First-principles data

1. β-Si₃N₄(0001) functionalized with 6.0 NH₂ and 6.0 NH per square nanometer, reaction N-H* + Si(OMe)4 → N-Si(OMe)3* + MeOH (first ligand exchange), 1.50 nm² surface cell: r2SCAN+rVV10 (remark: this method missed its lab check on barriers; a higher saddle may lie on the way) activation energy from the adsorbed state 1.09 eV, barrier height measured from the separated reactants 0.39 eV, reverse activation energy relative to the adsorbed products 0.72 eV, overall activation energy (maximum energy increase from any state to any later state, including desorption) 1.09 eV
2. adsorbed O₃ on clean ZrN(100), coverage 0.73 per nm², reacted: split into 3 × O (on Zr), 2 O-O bonds opened: r2SCAN+rVV10 (remark: this method missed its lab check; other products may be lower) reactive adsorption energy relative to the gas-phase molecule (negative = exothermic) -13.11 eV
3. Ti on Si's site near the interface of SiO2 on the polar faces of 4H-SiC, 1.3 Å into the 4H-SiC from interface 2, the C face, (000-1), of 4H-SiC against SiO2, at a site bonded to 4 C: DFT-HSE06 (remark: one site in one model) net spin magnetic moment in charge state -1 1 μB, Ti–C bond length, the shortest bond of the Ti atom, in charge state -1 2.022 Å, intrinsic atomic orbital charge, Ti atom, q = -1 1.08 e, peak single-atom spin from Hirshfeld population analysis, on Ti, in the -1 charge state 0.75 μB
4. vacuum-separated HfO₂ (101) slab containing 8 cation planes and constructed from the non-centrosymmetric orthorhombic structure (space group Pca2_1), P ∥ c, 1 × (O → 2 Cl) per face, 36 Å² cell: r2SCAN+rVV10 (remark: not checked against measurements; it may have no barrier to the lower form; only metastable) effective co-ordination number of cation layer 1, counting inwards from the face with positive bound polarisation charge 5.5, effective co-ordination number of cation layer 2, counting inwards from the face with positive bound polarisation charge 6.0, effective co-ordination number of cation layer 3, counting inwards from the face with positive bound polarisation charge 6.6, effective co-ordination number of cation layer 4, counting inwards from the face with positive bound polarisation charge 6.3, effective co-ordination number of cation layer 5, counting inwards from the face with positive bound polarisation charge 6.3, effective co-ordination number of cation layer 6, counting inwards from the face with positive bound polarisation charge 6.5